DFT results

Task: estimate the r2SCAN+rVV10 result for SiMe2(NMe2)2 adsorbed on α-cristobalite SiO2(101) with 4.9 single silanols per nm² (associative (non-dissociative) adsorption at 0.61 nm⁻²).
Answer: distortion energy of the surface on adsorption 0.51 eV, adsorbate deformation energy 0.15 eV, ΔE_int of the deformed adsorbate and slab -1.69 eV and ΔEc,nl on adsorption (nonlocal dispersion term) -0.43 eV

Q: What does r2SCAN+rVV10 give for octafluorocyclobutane adsorbed on bare Si(100), with buckled dimers (p(2×2)) (associative (non-dissociative) adsorption at 0.85 nm⁻²) (remark: at best metastable, as a reacted form is lower in r2SCAN+rVV10)?
A: The distortion energy of the surface on adsorption is 0.00 eV, the adsorbate deformation energy is 0.00 eV, the ΔE_int of the deformed adsorbate and slab is -0.39 eV and the ΔEc,nl on adsorption (nonlocal dispersion term) is -0.29 eV.